First-principles data

Compound  Space group  Method  Result  observed
LiSi₈  Pmm2, #25  r²SCAN  formation energy with respect to competing phases 105 meV atom⁻¹; DOS at EF 0.31 per eV per atom  -
demicheleite-(Cl) (bismuth sulfochloride)  Pnma, #62  r2SCAN+D4  volumetric mass density 5.87 g/cm³; formation energy with respect to competing phases -36 meV atom⁻¹  density = 6.04 g/cm³ (298 K, X-ray)
aluminum tantalate  P2₁/c, #14  r²SCAN  net magnetization 0.00 Bohr magnetons per atom  -
LiRhS₂  P3̄m1, #164  r²SCAN  r2SCAN gain in phonon thermal conductivity at 300 K with all elements monoisotopic 1.1 %  -